Simulation summary

DFT (PBEsol) gives FeNiPdPt (space group No. 47) a density of states within about 0.2 eV of the Fermi level of 0.887 states/eV per atom, a mean Fermi velocity of 3.112 10⁵ m/s, a spin polarisation near the Fermi level of -54.57 % and a largest spin moment on one atom of 3.120 μB.
AM05 gives TaMnMoP3 (space group R3) a density of states within about 0.2 eV of the Fermi level of 0.580 states/eV per atom, a spin polarisation near the Fermi level of -11.94 % and a largest spin moment on one atom of 0.496 μB.
DFT (PBE) gives a free-standing 2D crystal of ordered TiSiS2Te0.5Se1.5 (on the lattice of Sn2Si2S4TeSe3) (remark: doubtful: a control may not isolate what it is meant to, or may not be quite as described) a density of states within about 0.2 eV of the Fermi level of 0.185 states/eV per atom.
DFT (PBEsol) gives WP2 (space group C2/m) a density of states within about 0.2 eV of the Fermi level of 0.274 states/eV per atom.
rSCAN gives silver aluminum telluride (space group No. 164) (+1.5% biaxial strain in the (0001) plane) a density of states within about 0.2 eV of the Fermi level of 0.098 states/eV per atom.
DFT (PBEsol) predicts that CuGe2 (space group I4/mmm) has a density of states within about 0.2 eV of the Fermi level of 0.401 states/eV per atom, a mean Fermi velocity of 9.667 10⁵ m/s and an energy relative to the Fmmm structure of 146.6 meV/atom.
In the lab, MnRh (P4/mmm) shows an ordered moment of 2.3 μB (tetragonal CuAu (L1_0) type, for Mn, 77 K, neutron diffraction). DFT-LDA predicts that MnRh (space group No. 123) (remark: not the ground state) has a density of states within about 0.2 eV of the Fermi level of 1.136 states/eV per atom, a mean Fermi velocity of 4.407 10⁵ m/s, a spin polarisation near the Fermi level of 15.88 % and a largest spin moment on one atom of 0.939 μB.
DFT (PBEsol) predicts that Fe2Pd3Pt3 (space group No. 99) (on the lattice of Fe2Pt3Ni3) has a density of states within about 0.2 eV of the Fermi level of 1.076 states/eV per atom, a spin polarisation near the Fermi level of -44.97 % and a largest spin moment on one atom of 3.018 μB.
PW91 gives GeNi3PtSi3 (space group No. 6) (at 8 GPa) a density of states within about 0.2 eV of the Fermi level of 0.276 states/eV per atom.
PBEsol+SOC predicts that CNNb2Ti4 (space group No. 164) has a density of states within about 0.2 eV of the Fermi level of 0.997 states/eV per atom.
DFT (PBE) predicts that ordered Na0.5Li0.5Sn2As2 (space group No. 10) (+1.6% biaxial strain in the (001) plane) has a density of states within about 0.2 eV of the Fermi level of 0.346 states/eV per atom, an energy relative to the unstrained cell of 3.078 meV/atom and a mean in-plane stress, positive in tension of 1.251 GPa.
In experiments on Ni (Fm-3m), the ordered moment is 0.6 μB (fcc, for Ni, 0 K, neutron diffraction). revPBE predicts that nickel (space group No. 225) has a density of states within about 0.2 eV of the Fermi level of 1.730 states/eV per atom, a mean Fermi velocity of 2.769 10⁵ m/s, a spin polarisation near the Fermi level of -79.54 % and a largest spin moment on one atom of 0.631 μB.
LDA (VWN) predicts that BiO6RuSc2 (space group No. 146) has a density of states within about 0.2 eV of the Fermi level of 0.498 states/eV per atom, a spin polarisation near the Fermi level of -90.96 % and a largest spin moment on one atom of 0.666 μB.
revPBE gives AgCo2Cu3 (space group No. 6) a density of states within about 0.2 eV of the Fermi level of 0.752 states/eV per atom, a spin polarisation near the Fermi level of -59.72 % and a largest spin moment on one atom of 1.635 μB.
DFT (PBEsol) gives rock-salt scandium bismuthide (space group No. 225) a density of states within about 0.2 eV of the Fermi level of 0.200 states/eV per atom and a mean Fermi velocity of 6.071 10⁵ m/s.
RPBE gives BGaNSb (space group No. 25) a density of states within about 0.2 eV of the Fermi level of 0.195 states/eV per atom.
vdW-DF-cx predicts that ordered Ge0.5Si1.5C3 (space group No. 160) (at 2 GPa) (remark: doubtful) has a density of states within about 0.2 eV of the Fermi level of 0.175 states/eV per atom.
revPBE predicts that SiSn (space group P3m1) has a density of states within about 0.2 eV of the Fermi level of 0.167 states/eV per atom.
DFT (PBEsol) predicts that Ir3ReRu4 (space group No. 156) (-3% biaxial strain in the (11-20) plane) has a density of states within about 0.2 eV of the Fermi level of 0.723 states/eV per atom, an energy relative to the unstrained cell of 62.12 meV/atom and a mean in-plane stress, positive in tension of -24.49 GPa.
r²SCAN+rVV10 gives CoNiSi6Ti (space group No. 156) a density of states within about 0.2 eV of the Fermi level of 0.235 states/eV per atom.
DFT (PBEsol) predicts that NbNiAl2 (space group I-4m2) (+3% biaxial strain in the (001) plane, other dimensions held) has a density of states within about 0.2 eV of the Fermi level of 0.877 states/eV per atom, an energy relative to the unstrained cell of 26.41 meV/atom and a mean in-plane stress, positive in tension of 9.137 GPa.
r²SCAN+D3(BJ) gives AuGaS2 (space group No. 156) (on the lattice of InGaS2) a density of states within about 0.2 eV of the Fermi level of 0.544 states/eV per atom.
r2SCAN meta-GGA predicts that Co3Ge2Hf3Si (space group No. 174) has a density of states within about 0.2 eV of the Fermi level of 0.475 states/eV per atom and a spin polarisation near the Fermi level of 16.48 %.
DFT (PBE) gives A15 GaMo3 (+2.25% biaxial strain in the (001) plane, other dimensions held) a density of states within about 0.2 eV of the Fermi level of 0.493 states/eV per atom, an energy relative to the unstrained cell of 24.41 meV/atom and a mean in-plane stress, positive in tension of 10.92 GPa.